Simulation summary

Q: What does DFT (r2SCAN) give for Zr2TaRe3 in No. 166?
A: The G-modulus is 76 GPa and the elastic modulus (E) is 205 GPa.

Q: What does DFT (r2SCAN) give for MgGaBr3 in No. 62?
A: The G-modulus is 8 GPa and the elastic modulus (E) is 20 GPa.

Q: What does DFT (r2SCAN) give for Ta2Re4Fe6Os in No. 166?
A: The G-modulus is 105 GPa and the elastic modulus (E) is 274 GPa.

Q: What does DFT (r2SCAN) give for MoGaAl in No. 63?
A: The G-modulus is 109 GPa and the elastic modulus (E) is 267 GPa.

Q: What does DFT (r2SCAN) give for TiVMoN3 in No. 11?
A: The G-modulus is 215 GPa and the elastic modulus (E) is 532 GPa.

Q: What does DFT (r2SCAN) give for LiGaGeO4 in No. 146?
A: The G-modulus is 36 GPa and the elastic modulus (E) is 96 GPa.

Task: estimate the DFT (r2SCAN) result for MgIr8Ga7 in Pm-3m.
Answer: G-modulus 97 GPa and elastic modulus (E) 257 GPa

Q: What does DFT (r2SCAN) give for Zr2TiN in No. 71?
A: The G-modulus is 78 GPa and the elastic modulus (E) is 199 GPa.

Task: estimate the DFT (r2SCAN) result for full-Heusler Fe2VAl.
Answer: G-modulus 164 GPa and elastic modulus (E) 401 GPa

Q: What does DFT (r2SCAN) give for Mo5Al13 in C2/m?
A: The G-modulus is 107 GPa and the elastic modulus (E) is 260 GPa.

Q: What does DFT (r2SCAN) give for HfPt2Zn in No. 59?
A: The G-modulus is 64 GPa and the elastic modulus (E) is 172 GPa.

Task: estimate the DFT (r2SCAN) result for K3HgInS4 in No. 19.
Answer: G-modulus 10 GPa and elastic modulus (E) 26 GPa

Q: What does DFT (r2SCAN) give for ScMg2Ni in Cmcm?
A: The G-modulus is 28 GPa and the elastic modulus (E) is 72 GPa.

Task: estimate the DFT (r2SCAN) result for ordered W0.75Mo0.25C in No. 194.
Answer: G-modulus 204 GPa and elastic modulus (E) 521 GPa

Q: What does r2SCAN+rVV10 give for TaVO4 in I41md?
A: The G-modulus is 107 GPa and the elastic modulus (E) is 280 GPa.

Q: What does DFT (r2SCAN) give for La4Si4O13 in P-1?
A: The G-modulus is 43 GPa and the elastic modulus (E) is 111 GPa.

Task: estimate the r2SCAN+U result for pyroxmangite (MnSiO3).
Answer: G-modulus 47 GPa and elastic modulus (E) 122 GPa

Task: estimate the DFT (r2SCAN) result for Zn3CoMn3O7 in P63.
Answer: G-modulus 30 GPa and elastic modulus (E) 83 GPa

Q: What does DFT (r2SCAN) give for Sr3CrO5 in No. 130?
A: The G-modulus is 41 GPa and the elastic modulus (E) is 100 GPa.

Q: What does DFT (r2SCAN) give for Sc2GaSi2 in P4/mbm?
A: The G-modulus is 64 GPa and the elastic modulus (E) is 158 GPa.

Task: estimate the DFT (LDA) result for MgSc8SiS10 in P-1.
Answer: G-modulus 56 GPa and elastic modulus (E) 136 GPa

Q: What does DFT (r2SCAN) give for Na2TlInSeS3 in R3m?
A: The G-modulus is 26 GPa and the elastic modulus (E) is 66 GPa.

Q: What does DFT-PBEsol give for SiS2 in P42/nmc?
A: The G-modulus is 16 GPa and the elastic modulus (E) is 39 GPa.

Task: estimate the DFT (r2SCAN) result for AlV2O4 in Fd-3m.
Answer: G-modulus 92 GPa and elastic modulus (E) 242 GPa

Q: What does DFT (r2SCAN) give for Li4MgO3 in R-3m?
A: The G-modulus is 85 GPa and the elastic modulus (E) is 202 GPa.

Task: estimate the r2SCAN+rVV10 result for Sc2HfC2Bi2 in R-3m.
Answer: G-modulus 35 GPa and elastic modulus (E) 90 GPa

Q: What does r2SCAN+rVV10 give for CdBeS2 in No. 122?
A: The G-modulus is 35 GPa and the elastic modulus (E) is 91 GPa.

Task: estimate the DFT (r2SCAN) result for Li7Hf14N18 in No. 147.
Answer: G-modulus 104 GPa and elastic modulus (E) 257 GPa

Q: What does DFT (r2SCAN) give for YSiTe3 in No. 148?
A: The G-modulus is 11 GPa and the elastic modulus (E) is 27 GPa.

Task: estimate the DFT (r2SCAN) result for Li2Sr2Mg2SiTe3 in No. 164.
Answer: G-modulus 27 GPa and elastic modulus (E) 65 GPa

Task: estimate the DFT (r2SCAN) result for Cs3PS4 in No. 62.
Answer: G-modulus 6 GPa and elastic modulus (E) 16 GPa

Task: estimate the r2SCAN+rVV10 result for FeB-type ThSi.
Answer: G-modulus 40 GPa and elastic modulus (E) 107 GPa